Simulation summary

HfTaNb₂C₄ [P2/m] | r2SCAN meta-GGA | density of states at the Fermi energy: 0.33 per eV per atom